Calculated properties

ZnGe₃Si₄As₂ (I4̄m2) by DFT (r2SCAN) → shear modulus 56 GPa, Young's modulus 137 GPa
delafossite YCuO2 (R-3m), temperature: 300 by Boltzmann equation in PET-MAD, on a structure that the potential relaxed and DFT didn't → direction-averaged lattice thermal conductivity at 300 K from the phonon BTE with a machine-learning interatomic potential 21.27 W/m-K, BTE-calculated κ_latt in the direction of easiest heat flow at 300 K (ML interatomic potential) 24.97 W/m-K, κL along the lowest-κ direction at 300 K (MLIP, BTE) 19.42 W/m-K, κL anisotropy (max/min) at 300 K from the phonon BTE with an ML potential 1.29, average isotopically pure lattice thermal conductivity at 300 K (BTE, machine-learning potential) 21.48 W/m-K, average phonon broadening relative to mode frequency at 300 K from the BTE with a machine-learning force field 1.66 %
FeTi₃Nb₂O₁₂ (Cmmm), gap: HSE06, wavelength: 276, period: 111, width: 33, height: 167 by Meep, on r2SCAN+U with the gap of HSE06 → polarization extinction ratio (PER) of the wire grid at 276 nm 41.0 dB, WGP transmission T (λ = 276 nm) 42 %
nickel tantalate (Pbcn) by HSE06, on the structure from r2SCAN+U, of the electrons alone, at long wavelengths → Δn 0.075, optical index n 2.129
K₃InBi₂ (Ibam) by r2SCAN+rVV10 → volume 41 Å^3/atom
Si₁₃As₉ (P2/m), temperature: 300 by DFT (r2SCAN) → c-axis lattice thermal conductivity at 300 K from the Boltzmann transport equation with r2SCAN 17.75 W/m-K
BaCaN₄ (C2/m) by DFT (r2SCAN) → maximum on-site magnetic moment 0.27 μ_B, saturation magnetization 0.00 T, unsigned degree of spin polarisation at EF 0.00 %, energy advantage of parallel spin alignment over the best alternative arrangement -52 meV per magnetic atom
ReMnB2 (Pmc21) by DFT (r2SCAN) → maximum on-site magnetic moment 2.82 μ_B, saturation magnetization 0.00 T, unsigned degree of spin polarisation at EF 0.00 %, energy advantage of parallel spin alignment over the best alternative arrangement -73 meV per magnetic atom
(112̄1)-oriented NaNiIO₆ surface (P312), no spin by r2SCAN+U (remark: may be polar) → surface energy σ 1.1 J/m2
dimolybdenum boride (I4/m) by DFT (r2SCAN) → magnetic moment per atom 0.0 μB per atom
AlAsO4 (I-4) by DFT (r2SCAN) → D_calc 2.82 g/cm³, signed distance to the hull of all other phases (positive above) 13 meV/atom, E_coh 5.13 eV per atom [experimental value: AlAsO4 (trigonal, P3121): density = 3.36 g/cm³ (293 K, X-ray density)]
LiBe3B4N (P-6m2), (0001) surface by DFT (r2SCAN) → WF 1.3 eV
LiCm₇O₁₂ (R3̄) by DFT (r2SCAN) → compression modulus 143 GPa
Y2AlTeSeBr3Cl2 (P-1) by DFT (r2SCAN) → formation energy -1.9 eV per atom
(112̄1)-oriented vanadium digermanide surface (P6₂22) by DFT (r2SCAN) → WF 4.3 eV
KPdSe2 (R-3m) by DFT (r2SCAN) → volume 30 Å^3/atom
LiSiB6 (Cmce) by hybrid DFT (HSE06) → calculated energy gap 2.4 eV
(101̄)-oriented Ac₂ThSc₃Bi₄Sb₂ surface (C2/m) by DFT (r2SCAN) → WF 3.6 eV
yttrium monocarbide (C2/m) by r2SCAN+rVV10 → shear modulus 42 GPa, Young's modulus 104 GPa
Zr₇Fe₂₂ (Fm3̄m) by DFT (r2SCAN) → maximum on-site magnetic moment 2.63 μ_B, saturation magnetization 1.29 T, unsigned degree of spin polarisation at EF 20 %, energy advantage of parallel spin alignment over the best alternative arrangement 247 meV per magnetic atom
Mo₂GaB (P6₃/mmc), spin-orbit: if heavy by r2SCAN with the coupling to phonons → r2SCAN electronic specific heat coefficient γ, including any spin-orbit correction 6.38 mJ/(mol K²)
SiC (P42/mnm) by DFT (r2SCAN) → magnetic moment per atom 0.0 μB per atom
Na2Cu2TiSe4 (P42/mcm) by TASK → calculated energy difference ΔEg between the smallest direct and fundamental band gaps in TASK 0.00 eV
Pd₃Si₂ (P2₁/m) by DFT (r2SCAN) → D_calc 8.58 g/cm³, signed distance to the hull of all other phases (positive above) 80 meV/atom, E_coh 4.86 eV per atom, DOS at the Fermi level 0.33 per eV per atom